Computed values

Task: estimate the r2SCAN result for the neutral V(Ga) defect in Ta8CoPt7Ga8 (F-43m) (Ga-rich).
Answer: E_form 2.72 eV

Q: What does PBEsol give for the neutral V(Hf) defect in Hf2Sb (P4/nmm) (Hf-rich)?
A: The E_form is 1.01 eV.

Q: What does r2SCAN give for a neutral N vacancy in Mg2Cr3N5 (P63/mmc) (N-rich)?
A: The E_form is 0.96 eV.

Task: estimate the r2SCAN result for the neutral V(In) defect in BaPt2In2 (I4/mmm) (In-rich).
Answer: E_form 1.48 eV

Q: What does r2SCAN give for the neutral V(N) defect in LuTiN2 (R-3m) (N-rich)?
A: The E_form is 3.83 eV.

Task: estimate the r2SCAN result for the neutral V(Ta) defect in Ca4Ta2O9 (P-3c1) (Ta-rich).
Answer: E_form 16.13 eV

Q: What does PBEsol give for the neutral V(N) defect in Ti11Mo5N15 (P4mm) (N-rich)?
A: The E_form is 0.36 eV.

Task: estimate the r2SCAN result for the neutral V(O) defect in Y8AlSi2O16(AsO4) (P1) (O-rich).
Answer: E_form 2.59 eV

Task: estimate the r2SCAN0 result for the neutral V(O) defect in NbO(AsO4) (P4/n) (O-rich).
Answer: E_form 2.69 eV

Task: estimate the r2SCAN result for a neutral O vacancy in PbSm2ZrO7 (P2/c) (O-rich).
Answer: E_form 2.20 eV

Q: What does r2SCAN+U give for the neutral V(O) defect in AcRuO3 (Pnma) (O-rich)?
A: The E_form is 4.20 eV.

Q: What does r2SCAN give for the neutral V(Zn) defect in Tc4Pd3Zn (P-6m2) (Zn-rich)?
A: The E_form is 1.77 eV.

Task: estimate the r2SCAN result for the neutral V(N) defect in Ti26Ta3Nb3N32 (R32) (N-rich).
Answer: E_form 2.50 eV

Q: What does r2SCAN+rVV10 give for the neutral Vac(O) defect in LaVO4 (I41/a) (O-rich)?
A: The E_form is 5.21 eV.

Task: estimate the r2SCAN+U result for a neutral V vacancy in AlV2O2(BO3) (Pbam) (V-rich).
Answer: E_form 1.17 eV

Task: estimate the r2SCAN result for a neutral S vacancy in NaSr3SiS3 (P-42m) (S-rich).
Answer: E_form 4.97 eV

Q: What does r2SCAN give for the neutral V(N) defect in NaCa3Hf4N8 (R-3m) (N-rich)?
A: The E_form is -0.35 eV.

Task: estimate the r2SCAN result for a neutral Zn vacancy in Zn20BeS20 (P1) (Zn-rich).
Answer: E_form 0.25 eV

Q: What does r2SCAN give for the neutral Vac(C) defect in TiVInC (P63mc) (C-rich)?
A: The E_form is 3.11 eV.

Task: estimate the r2SCAN result for the neutral V(N) defect in ThCN (C2/m) (N-rich).
Answer: E_form 3.88 eV

Q: What does r2SCAN+rVV10 give for the neutral V(Cu) defect in Li4Ag5CuCd4In10S24 (P-4) (Cu-rich)?
A: The E_form is -0.01 eV.

Q: What does r2SCAN+U give for the neutral V(O) defect in monoclinic MgWO4 (O-rich)?
A: The E_form is 5.60 eV.

Q: What does r2SCAN give for a neutral Al vacancy in Zr2AlN (P63/mmc) (Al-rich)?
A: The E_form is 3.09 eV.

Q: What does r2SCAN give for the neutral V(O) defect in NaCu3Mn4O12 (Im-3) (O-rich)?
A: The E_form is 2.28 eV.